Formula & Symmetry & Case & Method & Remark & Result & experiment \\
\hline
tetragonal Sn$_2$TiO$_4$ & P4$_2$/mbc & H$_{\mathrm{O}}$ defect (next to 1 Sn and 2 Ti), on 1 of 16 sublattice sites & GGA-PBEsol & doubtful: the moment doesn't fit the electron count, so bands are partly filled on this k-mesh & total magnetization of the cell 0.555 Bohr magnetons; maximum spin magnetic moment on a single atom 0.248 Bohr magnetons & - \\
orthorhombic CdTe(010) & Pbca & 18.4 Å thick film & HSE & - & ionization potential 5.84 eV & CdTe (F-43m): ionisation energy 5.7 eV \\
orthorhombic CaAuZn$_3$ & Cmcm & - & GGA-PBEsol & - & formation energy from the elements -0.36 eV/atom & - \\
tetragonal Pd$_3$Ni & P4/mmm & Pd$_{\mathrm{Ni}}^{0}$ defect, Pd-rich case, periodic cell with 32 atoms & GGA-PBEsol & - & E$_{form}$ 0.26 eV & - \\